RaGeO3 (space group #194) by r2SCAN -> mass density 7.74 g/cm^3, energy relative to the most stable decomposition products 94 meV per atom, cohesive energy 5.12 eV/atom
Zn4Ti3Sc (space group #229) by PBEsol -> mass density 5.99 g/cm^3, energy relative to the most stable decomposition products 44 meV per atom, N(EF) 0.81 per eV per atom
Se5S (space group #13) by r2SCAN+rVV10 -> mass density 4.29 g/cm^3, energy relative to the most stable decomposition products 38 meV per atom, cohesive energy 2.73 eV/atom
skutterudite Fe4CeP12 by r2SCAN -> mass density 5.22 g/cm^3, energy relative to the most stable decomposition products -41 meV per atom, cohesive energy 4.32 eV/atom
Tc2Cr3C4 (space group #194) by r2SCAN -> mass density 7.97 g/cm^3, energy relative to the most stable decomposition products 77 meV per atom, cohesive energy 5.89 eV/atom, N(EF) 0.39 per eV per atom
BiAsO3 (space group #7) by r2SCAN+D4 -> mass density 7.13 g/cm^3, energy relative to the most stable decomposition products 24 meV per atom
Ti2Mg3LiB12 (space group #183) by r2SCAN -> mass density 3.09 g/cm^3, energy relative to the most stable decomposition products 48 meV per atom, cohesive energy 5.48 eV/atom, N(EF) 0.14 per eV per atom
PbCs2Si (space group #120) by r2SCAN -> mass density 4.75 g/cm^3, energy relative to the most stable decomposition products 27 meV per atom, cohesive energy 2.47 eV/atom
VMgO3 (space group #161) by r2SCAN -> mass density 4.16 g/cm^3, cohesive energy 5.74 eV/atom
Ag2Pd6P (space group #225) by r2SCAN -> mass density 10.24 g/cm^3, energy relative to the most stable decomposition products 7 meV per atom, cohesive energy 4.02 eV/atom, N(EF) 0.35 per eV per atom
Mg2SbN (space group #10) by r2SCAN -> mass density 4.35 g/cm^3, energy relative to the most stable decomposition products 56 meV per atom, cohesive energy 3.33 eV/atom, N(EF) 0.13 per eV per atom
PoTe3O12 (space group R-3) by r2SCAN -> mass density 6.77 g/cm^3, energy relative to the most stable decomposition products 91 meV per atom, cohesive energy 3.51 eV/atom
indium antimonide-IV (space group #63) by r2SCAN+rVV10 -> mass density 7.03 g/cm^3, energy relative to the most stable decomposition products 136 meV per atom, cohesive energy 2.79 eV/atom, N(EF) 0.32 per eV per atom; vs experiment: InSb (cubic, F-43m): density 5.78 g/cm³; InSb (zincblende, F-43m): cohesive energy 538 kJ/mol (298 K, atomization enthalpy from thermochemical data)
Zr3Nb5Cu4 (space group P4/mmm) by r2SCAN -> mass density 8.04 g/cm^3, energy relative to the most stable decomposition products 40 meV per atom, cohesive energy 5.45 eV/atom, N(EF) 0.85 per eV per atom
W9C4 (space group #155) by r2SCAN -> mass density 17.06 g/cm^3, energy relative to the most stable decomposition products 119 meV per atom, cohesive energy 7.85 eV/atom, N(EF) 0.39 per eV per atom
FeK2GeO4 (space group #82) by r2SCAN+U -> mass density 3.70 g/cm^3, energy relative to the most stable decomposition products -23 meV per atom